Computed values

At the r2SCAN level, the (001) face of CrAsSe (space group P213, no. 198) (12.1 Å thick layer) shows an electron affinity of 4.77 eV. According to PBEsol, Pd3Ni3Ag2AuIn6 (space group R3) has a volume of 17.7 Å³/atom. At the PBEsol level, the point defect V_Al^{×} in FeAlF6 (space group R-3, no. 148) (supercell of 32 atoms) shows a net spin moment of the cell of 17 μB and a largest spin moment on one atom of 4.076 μB. According to PBEsol, the (001) face of PuPt (space group Cmcm, no. 63) (8.5 Å thick layer) has a mean distance to the nearest neighbour of 2.826 Å, a distance between the film's outermost nuclei of 6.314 Å and a shortest distance between two atoms of 2.804 Å. At the r²SCAN+D3(BJ) level, a two-dimensional crystal of HgHI (space group P1, no. 1) (1 ML) shows a theoretical smallest direct gap of 2.240 eV. At the LDA level, Sr4SiGeO8 (space group Pc) (remark: doubtful: it includes the strain energy of another functional's geometry) shows a formation energy of -3.12 eV/atom. According to PBEsol, the point defect V_Sr^{×} in SrCuInS3 (space group Cmcm, no. 63) (supercell of 36 atoms) has a mean outward shift of the defect site's first shell of neighbours of 0.036 Å and a largest shift of a host atom of 0.129 Å. At the WC level, the (10-10) face of WNi2 (space group P6/mmm, no. 191) (7.0 Å thick layer) shows a work function of 4.99 eV. At the r2SCAN level, the point defect V_Si^{×} in SnGe2SiO8 (space group P2/m, no. 10) (supercell of 48 atoms) shows a theoretical widest gap near the Fermi level of 2.004 eV and a theoretical gap between filled and empty levels of 0.464 eV. According to LAK, the (100) face of ordered HgSe0.5Te0.5 (space group Pmn21, no. 31) (4.5 Å thick layer) has a theoretical band gap of 1.41 eV. At the r²SCAN+D3(BJ)-ATM level, the point defect V_Cu^{×} in RbCuC2 (space group P42/mmc, no. 131) (32-atom cell, chemical potentials of the pure elements) shows a formation energy of 3.49 eV. At the r2SCAN level, the point defect S_Sb in LiMnSb (space group P4/nmm, no. 129) (1/8 substitution) shows a lattice constant a of 4.456 Å, a lattice constant c of 6.540 Å, a mean distance from the doped site to its 8 nearest neighbours of 2.683 Å and a change in volume per atom of -3.985 %. At the HSE06 level, the point defect Sb_Sn (site 2 of 2) in ordered Sn0.75Ge0.25O2 (space group C222, no. 21) (1/9 substitution) shows a theoretical widest gap near the Fermi level of 2.734 eV and a theoretical gap between filled and empty levels of 0.000 eV. According to r2SCAN, the point defect C_i^{×} in Y5CN4 (space group R-3m, no. 166) (supercell of 30 atoms) has a largest shift of a host atom of 0.409 Å. According to r2SCAN, ZnBi2F8 (space group C2/m) has a hole mass (harmonic mean over directions) of 1.443 m_e. At the HISS level, the (100) face of ordered Sn0.25Ge0.75 (space group C2, no. 5) (10.4 Å thick hydrogen-passivated film) shows a theoretical smallest direct gap of 1.749 eV. At the MACE-MPA-0 (machine-learned potential) level, a neutral Al-on-Ag antisite (next to 4 Ag and 6 Al) in YAg5Al7 (space group C2) (26-atom cell, from the pure elements) shows a formation energy of 0.20 eV. At the r²SCAN+rVV10 level, the point defect V_As^{×} (site 3 of 4) in As8Te3 (space group C2/m, no. 12) (supercell of 33 atoms) shows a density of states within about 0.4 eV of the Fermi level of 0.318 states/eV per atom. According to PBEsol, a thin film exposing the (110) face of Nb8Pt (with a thickness of about 14 Å) has a work function of 4.61 eV. According to r²SCAN+D3(BJ)-ATM+SOC, a neutral Kr interstitial in Sr2Ga2Ge (space group C2/m) (30-atom cell, from the pure elements) (remark: doubtful: it includes the strain energy of another functional's geometry) has a formation energy of 3.32 eV. According to r²SCAN+D3(BJ), the point defect Se_Br in HfCl2Br2 (space group P2/c, no. 13) (1/12 substitution) has a net spin moment of the cell of 1 μB and a largest spin moment on one atom of 0.573 μB. At the PBEsol level, Zn substituting for Co in SrCo2PAs (space group I4mm) (1 in 10) shows a lattice constant a of 3.817 Å, a lattice constant c of 11.59 Å, a mean distance from the doped site to its 4 nearest neighbours of 2.386 Å and a change in volume per atom of 1.577 %. At the vdW-DF level, the (110) surface of MgLaCuZn (space group F-43m) (4.9 Å film) (remark: doubtful: it includes the strain energy of another functional's geometry) shows a surface energy of 1.05 J/m2. At the HSE06 level, Bi substituting for Ta (site 1 of 3) in Hf3Ta4NbC8 (space group P2/m) (1 in 8) shows a density of states within about 0.4 eV of the Fermi level of 0.193 states/eV per atom.